BEEF-vdW on rev-vdW-DF2 geometries predicts that an ordered monolayer of the phosphonic acid C4H11O3P (R-PO(OH)2 → RPO3H* + H*, R = butyl, H* on a surface anion) on bare rutile SnO2(110) (2.33 molecules/nm², 1 per cell) (remark: not checked against measurements; sensitive to the slab's thickness; protons moved, so the layer isn't quite the equation's product) has a reaction energy per molecule (from the uncoated surface and the gas, negative if favourable) of -3.30 eV.
BEEF-vdW on rev-vdW-DF2 geometries gives an ordered monolayer of the sulfonic acid C12H26O3S (R-SO3H → RSO3* + ½ H2, R = dodecyl) on bare Ta(110) (3.72 molecules per nm², 2 per cell) (remark: not checked against measurements) a reaction energy per molecule (from the uncoated surface and the gas, negative if favourable) of -3.02 eV and a work function of the uncoated surface of 5.01 eV.
r2SCAN+rVV10 on rev-vdW-DF2 geometries predicts that an ordered monolayer of the thiol C11H25NS (R-SH → RS* + ½ H2, R = 11-aminoundecyl) on bare Ni(111) surface (5.5 molecules/nm², 2 per cell) (remark: not checked against measurements) has a reaction energy per molecule (from the uncoated surface and the gas, negative if favourable) of -2.81 eV and a work function of the uncoated surface of 5.02 eV.
rev-vdW-DF2 predicts that an ordered monolayer of the carboxylic acid C5H10O2 (R-COOH → RCOO* + ½ H2, R = butyl) on bare Al(111) (4.15 molecules per nm², 2 per cell) (remark: not checked against measurements; a thicker slab binds a little more weakly) has a reaction energy per molecule (from the uncoated surface and the gas, negative if favourable) of -2.03 eV and a reaction energy per area (from the uncoated surface and the gas, negative if favourable) of -8.4 eV/nm².
r2SCAN+rVV10 on rev-vdW-DF2 geometries gives an ordered monolayer of the sulfonic acid C12H26O3S (R-SO3H → RSO3* + H*, R = dodecyl, H* on a surface anion) on uncoated GaN(10-10) substrate (2.43 molecules/nm², 2 per cell) (remark: not checked against measurements) a reaction energy per molecule (from the uncoated surface and the gas, negative if favourable) of -4.98 eV.
optB88-vdW on rev-vdW-DF2 geometries predicts that an ordered monolayer of the amine C4H11N (R-NH2 → RNH2*, R = butyl) on bare Re(0001) (4.36 molecules per nm², 2 per cell) (remark: not checked against measurements) has a reaction energy per molecule (from the uncoated surface and the gas, negative if favourable) of -1.33 eV.
BEEF-vdW on rev-vdW-DF2 geometries predicts that an ordered monolayer of the phosphonic acid C12H11O3P (R-PO(OH)2 → RPO3H* + H*, R = biphenyl-4-yl, H* on a surface anion) on bare rutile TiO2(110) (5.23 molecules/nm², 2 per cell) (remark: not checked against measurements; sensitive to the slab's thickness; not every molecule is bonded to the surface; protons moved, so the layer isn't quite the equation's product) has a reaction energy per molecule (from the uncoated surface and the gas, negative if favourable) of -1.25 eV.
optB88-vdW on rev-vdW-DF2 geometries predicts that an ordered monolayer of the aminosilane C16H37NSi (O-H* + R-SiMe2(NMe2) → O-SiMe2R* + HNMe2, R = dodecyl) on Si(111), with one OH on each top Si atom (3.13 molecules/nm², 2 per cell) (remark: not checked against measurements; includes a rearrangement of the surface) has a reaction energy per molecule (from the uncoated surface and the gas, negative if favourable) of -1.78 eV.
r2SCAN+rVV10 on rev-vdW-DF2 geometries predicts that an ordered monolayer of the alkyne C6H10 (C-H* + R-C≡CH → C-CH=CHR*, R = butyl) on H-terminated diamond(111), with one H on each top C atom (5.21 molecules/nm², 2 per cell) (remark: not checked against measurements) has a reaction energy per molecule (from the uncoated surface and the gas, negative if favourable) of -1.58 eV.
BEEF-vdW on rev-vdW-DF2 geometries predicts that an ordered monolayer of the phosphonic acid C2H7O3P (R-PO(OH)2 → RPO3H* + ½ H2, R = ethyl) on uncoated NiAl(110) substrate (3.46 molecules/nm², 2 per cell) (remark: not checked against measurements) has a reaction energy per molecule (from the uncoated surface and the gas, negative if favourable) of -2.08 eV and a work function of the uncoated surface of 4.91 eV.
BEEF-vdW on rev-vdW-DF2 geometries gives an ordered monolayer of the amine C8H19N (R-NH2 → RNH2*, R = octyl) on bare Ir(111) surface (3.93 molecules/nm², 1 per cell) (remark: not checked against measurements; a thicker slab probably binds a little more strongly) a reaction energy per molecule (from the uncoated surface and the gas, negative if favourable) of -1.19 eV.
r2SCAN+rVV10 on rev-vdW-DF2 geometries predicts that an ordered monolayer of the phosphonic acid C7H9O3P (R-PO(OH)2 → RPO3H* + ½ H2, R = benzyl) on uncoated RuAl(110) substrate (3.99 molecules/nm², 2 per cell) (remark: not checked against measurements; r2SCAN+rVV10's magnetism here may be an artefact) has a reaction energy per molecule (from the uncoated surface and the gas, negative if favourable) of -2.41 eV and a work function of the uncoated surface of 4.81 eV.
rev-vdW-DF2 predicts that an ordered monolayer of the alkyne C8H6 (R-C≡CH → RCC* + ½ H2, R = phenyl) on bare Cu(100) surface (5.26 molecules/nm², 2 per cell) (remark: not checked against measurements) has a reaction energy per molecule (from the uncoated surface and the gas, negative if favourable) of -1.23 eV, a reaction energy per area (from the uncoated surface and the gas, negative if favourable) of -6.5 eV/nm² and a work function of the uncoated surface of 4.81 eV.
BEEF-vdW on rev-vdW-DF2 geometries gives an ordered monolayer of the carboxylic acid C5H10O2 (R-COOH → RCOO* + H*, R = butyl, H* on a surface anion) on adsorbate-free hexagonal-phase La2O3(0001) (3.74 molecules/nm², 2 per cell) (remark: not checked against measurements; includes a rearrangement of the surface) a reaction energy per molecule (from the uncoated surface and the gas, negative if favourable) of -1.77 eV.
rev-vdW-DF2 gives an ordered monolayer of the aminosilane C22H49NSi (O-H* + R-SiMe2(NMe2) → O-SiMe2R* + HNMe2, R = octadecyl) on hydroxylated wurtzite ZnO(0001), with 5.6 bridging OH per nm² (2.77 molecules/nm², 1 per cell) (remark: not checked against measurements; the polar slab has an unscreened field) a reaction energy per molecule (from the uncoated surface and the gas, negative if favourable) of -2.16 eV and a reaction energy per area (from the uncoated surface and the gas, negative if favourable) of -6.0 eV/nm².
BEEF-vdW on rev-vdW-DF2 geometries predicts that an ordered monolayer of the carboxylic acid C8H8O2 (R-COOH → RCOO* + H*, R = benzyl, H* on a surface anion) on uncoated AlN(10-10) substrate (3.24 molecules/nm², 1 per cell) (remark: not checked against measurements) has a reaction energy per molecule (from the uncoated surface and the gas, negative if favourable) of -4.68 eV.